Calculated properties

According to r²SCAN+rVV10, NH4La(C2O4)(SO4)·H2O (P2_1/c, #14) has a volume of 10.2 Å³ per atom.

According to DFT-r2SCAN, MoAlB MAB phase has an interband ε2 (0.5 eV) of 25, an interband ε2 (0.75 eV) of 23, an interband ε2 (1 eV) of 19, an interband ε2 (1.25 eV) of 13, an interband ε2 (1.5 eV) of 9.7 and an interband ε2 (2 eV) of 12.

According to r²SCAN+rVV10 shifted to the HSE06 gap, Ce(NH3)3Cl3 (P-1, #2) has a refractive index at 589 nm (at 46° from c) of 1.56, a refractive index at 589 nm (at 28° from b) of 1.56 and a refractive index at 589 nm (at 42° from a) of 1.57.

At the DFT-r2SCAN level, ZrVSn (I4/mmm) shows a resistivity times mean free path along worst axis of 92.9 ×10⁻¹⁶ Ω m².

According to DFT-r2SCAN, Hf3Ni4Sb2As2 (I-42m, #121) has a mean Bader basin volume (Hf) of 14.0 Å³, a mean Bader basin volume (Ni) of 15.3 Å³, a mean Bader basin volume (Sb) of 25.6 Å³ and a mean Bader basin volume (As) of 24.3 Å³.

At the DFT-r2SCAN level, BaB2O3(OH)2 (P2/c, #13) shows a shear modulus of 43.6 GPa, a Young's modulus of 113 GPa, a Poisson ratio of 0.30, a density of 4.05 g/cm³, a hydrostatic bulk modulus of 91.6 GPa and a universal anisotropy index of 0.51. When BaB2O3(OH)2 (phase not stated) is measured, the density is 3.3 g/cm³ (298 K).

At the DFT-r2SCAN level, RbCuZrSe2S (Cmcm, #63) shows a distance to the next valence band of 0.28 eV.

According to DFT-r2SCAN, La2Ga6Al (P-3m1) has an elastic constant (C11) of 124 GPa, an elastic constant (C12) of 45.2 GPa, an elastic constant (C13) of 41.9 GPa, an elastic constant (C33) of 161 GPa, an elastic constant (C44) of 55.1 GPa and an elastic constant (C14) of -9.1 GPa.

According to DFT-r2SCAN, Hf4Zn3Ga intermetallic (Pmmm, #47) has a field gradient Vzz (Ga) of -4.13 ×10²¹ V/m², a field gradient's asymmetry (Ga) of 0.05, a quadrupole coupling size (Ga) of 17.1 MHz and a highest NQR line (Ga) of 8.54 MHz.

At the DFT-r2SCAN level, MgZnGa2 (Pnma) shows a width of hyperbolic range of 0.00 eV and a mean interband ε2 from 800 to 2500 nm of 60.

At the r²SCAN+rVV10 shifted to the HSE06 gap level, Cs2Ag2UTe4 (cesium silver uranium telluride) (C2/m, #12) shows a refractive index at long wavelengths of 2.60, an electronic permittivity of 6.79, a refractive index at 589 nm of 3.15, a birefringence at long wavelengths of 0.276, a birefringence at 589 nm of 0.697 and an onset of direct absorption at 1 per μm of 1.66 eV.

According to DFT-r2SCAN, Ca2YPd3 intermetallic (Cmmm, #65) has a volume of 21.6 Å³ per atom.

At the DFT-r2SCAN level, VPt2Zn intermetallic (P4/mmm, #123) shows a magnetic moment of 0.00 μB per atom.

According to DFT-r2SCAN, BaCa2V2O8 (R-3) has a mean Bader charge (Ba) of 1.63 e, a mean Bader charge (Ca) of 1.64 e, a mean Bader charge (V) of 2.23 e and a mean Bader charge (O) of -1.17 e.

At the DFT-r2SCAN level, Ca3Rh8B6 (Fmmm) shows a reflectance (450 nm) of 45 %, a reflectance (550 nm) of 47 %, a reflectance (633 nm) of 48 % and a reflectance (650 nm) of 48 %.

According to DFT-r2SCAN, BaPr2Sc2O7 (barium praseodymium scandium oxide) (P4_2/mnm, #136) has a quadrupole coupling size (Sc) of 12.7 MHz and a highest NQR line (Sc) of 2.68 MHz.